DFT results

With DFT (r2SCAN), we obtain for Sc2Mo3Ge4 (space group Pnma, #62) a volume of 16 Å³ per atom.

Calculations on Cu5Zn4Ga (space group P4/mmm) with DFT (r2SCAN) yield a net moment of 0.0 μB per atom.

With DFT (r2SCAN), we obtain for NaSbTe2 (space group Fd-3m, #227) a density of 5.26 g/cm³, an energy above competing phases of 8 meV/atom and a cohesive energy of 2.57 eV/atom. In experiments on NaSbTe2 (cubic, Fm-3m), the density is 5.24 g/cm³ (X-ray density, metastable, quenched).

Calculations on ThTe (space group Fm-3m, #225) with r²SCAN+rVV10, for the best-conducting or the mean polarisation yield an energy of the lowest plasmon for the best-conducting or the mean polarisation of 11.79 eV.